First-principles data

| Formula | Space group | Theory | Result | expt. |
|---|---|---|---|---|
| TiTaNb2Mo | P21/m | r2SCAN | resistivity times mean free path along worst axis 11.1 ×10⁻¹⁶ Ω m² | - |
| Gd2 Pd6 Si1 | R-3m, rhombohedral | r2SCAN | mean interband ε2 from 800 to 2500 nm 28 | - |
| Ca2 Ir2 Mn1 | Immm, orthorhombic | r2SCAN | mean Bader charge (Ca) 1.35 e; mean Bader charge (Mn) 0.44 e; mean Bader charge (Ir) -1.57 e | - |
| Cu2 Mn1 O4 | Fddd, orthorhombic | r2SCAN+U | energy of formation -1.10 eV per atom | - |
| Ba1 Li1 Pu1 Te3 | Cmcm, orthorhombic | r2SCAN+rVV10 | hole mass (along a) 0.42 m_e; hole mass (along b) 1.3 m_e; hole mass (along c) 2.8 m_e | - |
| C12H18O5 | P-1 | r2SCAN+rVV10 | mean Bader charge (C) 0.30 e; mean Bader charge (H) 0.06 e; mean Bader charge (O) -0.95 e | - |
| KAs4O6I | P6/mmm | r2SCAN+rVV10 | mean Bader basin volume (K) 20.6 Å³; mean Bader basin volume (As) 15.6 Å³; mean Bader basin volume (O) 15.3 Å³; mean Bader basin volume (I) 42.4 Å³ | - |
| MgNi2Cu3 | P6/mmm | r2SCAN | reflectance (450 nm) 57 %; reflectance (550 nm) 50 %; reflectance (633 nm) 56 %; reflectance (650 nm) 57 % | - |
| Sc3 Sn2 Zn4 | C2/m, monoclinic | r2SCAN | absorption of a small sphere in water (400 to 700 nm) 14 μm²/μm³; absorption of a small sphere in water (700 to 1350 nm) 6.2 μm²/μm³ | - |
| Al6 Hf1 Ti1 | P4/mmm, tetragonal | r2SCAN | wavelength (dip in reflectance) 610 nm; reflectance (dip in reflectance) 44 % | - |
| Fr2Np2S5 | Cmce | r2SCAN+rVV10 | nearest neighbours (Np–S) 2.70 Å; nearest neighbours (Fr–S) 3.49 Å | - |
| Co3 Ir2 Nb3 | Pmmm, orthorhombic | r2SCAN | largest spin moment within a sphere 1.67 μB | - |
| Dy1 Li3 S6 Sm2 | C2/m, monoclinic | r2SCAN | volume 21.1 Å³ per atom | - |
| cesium hexachlororuthenate(IV) | Fm-3m, cubic | r2SCAN+rVV10 | quadrupole coupling size (Ru) 236 MHz; highest NQR line (Ru) 70.6 MHz; field gradient Vzz (Cl) 17.9 ×10²¹ V/m²; field gradient's asymmetry (Cl) 0.30; quadrupole coupling size (Cl) 35.4 MHz; highest NQR line (Cl) 18.0 MHz | - |
| Cu1 F5 Mg1 | Immm, orthorhombic | r2SCAN | largest spin moment within a sphere 1.18 μB | - |
| C16H12FNO3 | P-1, triclinic | r2SCAN+rVV10 | nearest neighbours (H–O) 0.98 Å; nearest neighbours (H–N) 1.03 Å; nearest neighbours (C–H) 1.08 Å; nearest neighbours (C–O) 1.22 Å; nearest neighbours (C–F) 1.35 Å; nearest neighbours (C–C) 1.38 Å | - |
| Gd5 N6 Y1 | C2/m, monoclinic | r2SCAN | volume 15.3 Å³ per atom | - |
| Fe1 Ge2 Hf6 | P-62m, hexagonal | r2SCAN | calculated band gap 0.00 eV | - |
| Mn2 P1 Pd8 | Immm, orthorhombic | r2SCAN | volume 15.0 Å³ per atom | - |
| Al1 Fr1 Po2 | C2/c, monoclinic | r2SCAN+rVV10 | mean Bader charge (Fr) 0.77 e; mean Bader charge (Al) 1.80 e; mean Bader charge (Po) -1.29 e | - |
| calcium selenate | Cmcm, orthorhombic | r2SCAN | energy of formation -1.81 eV per atom | CaSeO4 (phase not stated): formation enthalpy -265.25 kcal/mol, or -1.9171 eV/atom (298 K) |
| C32H30Cl4N4O4 | P-1, triclinic | r2SCAN+rVV10 | hole mass (at 7° from [1−10]) 1.6 m_e; hole mass (at 10° from [110]) 2.8 m_e | - |
| ZnPbP14 | Pnma | r2SCAN | elastic constant (C11) 34.9 GPa; elastic constant (C12) 7.7 GPa; elastic constant (C13) 7.8 GPa; elastic constant (C22) 183 GPa; elastic constant (C23) 18.5 GPa; elastic constant (C33) 44.2 GPa | - |
| PtZn2 | Pnma | r2SCAN | electrons per atom (filled shells, Pt 5d) 9.4; band centre from the Fermi level (filled shells, Pt 5d) -3.67 eV; electrons per atom (filled shells, Zn 3d) 10; band centre from the Fermi level (filled shells, Zn 3d) -7.72 eV | - |